DFT results

Calculations on a free-standing 2D crystal of AlI2Ti5 [I4/mmm, no. 139] (1-layer) with DFT (LDA) yield a work function of 3.91 eV.
Calculations on Bi substituting for Se in a sheet of HfNbSSeTe2 (1 out of 6) with DFT (r2SCAN) yield a work function of 4.69 eV.
Calculations on a slab cut parallel to the (001) plane of vanadium disilicide (VSi2) (roughly 10 Å in thickness, outermost V sites occupied by Ta) with SCAN yield a work function of 3.90 eV.
Calculations on GeNi2Si (100) [Pmn2_1, no. 31] (thickness t = 8.4 Å) with DFT (PBE) yield a work function of 4.45 eV.
Calculations on a sheet of Ta2MoReS8 [Cm] (2 layers) with r2SCAN+rVV10 yield a work function of 5.66 eV.
With WC, we obtain for AgCuZn2 (110) [P4/mmm, no. 123] (thickness t = 8.5 Å) a work function of 4.54 eV.
Calculations on rutile tungsten dioxide (100) [P4_2/mnm, no. 136] (thickness t = 12.5 Å) with DFT (PBEsol) yield a work function of 5.75 eV. Measurements on WO2 (P21/c) find a work function of 4.95 eV.
With DFT (r2SCAN), we obtain for the (010) surface of W5Mo [Cmmm] (8.9 Å film) a work function of 4.84 eV.
Calculations on MoSi4W (010) [Cmmm, no. 65] (thickness t = 3.9 Å) with r2SCAN+rVV10 yield a work function of 4.55 eV.
With DFT (r2SCAN), we obtain for Si4TaW (100) [C2/m, no. 12] (thickness t = 12.0 Å) a work function of 4.33 eV.
Calculations on a free-standing 2D crystal of Nb4S3Se5 with DFT (PBE) yield a work function of 5.68 eV.
With DFT (PBEsol), we obtain for a (111) film of Ni3Fe (about 8 Å thick) a work function of 5.18 eV.